When an ordered monolayer of the carboxylic acid C9H18O2 (R-COOH → RCOO* + ½ H2, R = octyl) on bare Ru(0001) substrate is calculated with r2SCAN+rVV10 on rev-vdW-DF2 geometries (remark: this kind of calculation missed its lab check), the grafting density σ with minimum energy per molecule (σ = 3.97, 4.54 or 5.29) is 4.54 molecules/nm².

When an isolated pair of neutral Se and Nb atoms (lowest electronic state found, classical scattering by the repulsive part of the potential, Se striking Nb at rest, by laboratory energy) is calculated with scalar-relativistic r2SCAN (remark: not checked against measurements), the S_n(E = 185 eV) is 425 eV Å², the S_n(E = 555 eV) is 790 eV Å², the S_n(E = 1850 eV) is 1390 eV Å² and the S_n(E = 5550 eV) is 2230 eV Å².

We ran r2SCAN+rVV10 on polar orthorhombic (Pca21) HfO2 with Si on 6.25% of the cation sites ((001) film at 0% biaxial strain, one quasi-random Hf30Si2O64 cell, uniform polarization reversal with the polar and spacer layers swapping roles) and found that its mean anion–cation relative displacement is 0.428 Å and its average effective charge carried by an anion during switching is -1.91 e.

We ran B2GP-PLYP-D3(BJ)//ωB97X-D3(BJ) on gaseous Mo(CO)2(PMe3) (name: dicarbonyl(trimethylphosphine)molybdenum) (remark: not checked against measurements) and found that its first vertical ionization energy is 7.08 eV, its adiabatic ionisation potential (AIP) is 6.79 eV, its vertical electron affinity is 0.81 eV, its adiabatic electron affinity E_ea is 0.90 eV and its negative-ion vertical detachment energy is 0.90 eV.

When free-standing monolayer 1H-MoS2 with a 21.8°, S-S-bonded 5-7 tilt boundary and one adsorbed Au atom (at the site of strongest binding) is calculated with r2SCAN+rVV10 (remark: the spin state depends on the k-mesh), the Hirshfeld magnetic moment of Au is 0.00 μ_B and the total spin moment M_tot is 3 μ_B.

When gaseous SiEt2⁺ (doublet, cation of: diethylsilicon) is calculated with ωB97X-D3(BJ), the zero point energy (ZPE) is 3.561 eV.

When a random distribution of B on the Si sublattice of MoSi2 (space group I4/mmm) (defect-to-lattice-site ratio 12.2:100, corresponding to 18% of the silicon positions) is calculated with GGA-PBEsol, the r.m.s. atomic displacement √⟨u²⟩ relative to the lattice sites is 0.11 Å and the largest principal strain against the perfect crystal at equal volume (in any cell, uncertain by up to 2 points) is 1.4 %.

We ran r2SCAN+rVV10 on Sr-Ti co-doped wurtzite GaN with 12.5% Sr and 12.5% Ti on the cation sites (zero stress, single Ga36Sr6Ti6N48 SQS, homogeneous polarization switching via the nonpolar h-BN-like phase) (remark: this method missed its lab check; real films switch at far lower fields) and found that its intrinsic E_c from the steepest slope of the path (forward) is 36.0 MV/cm and its intrinsic coercive field from the maximum slope of the switching path, backward is 32.7 MV/cm.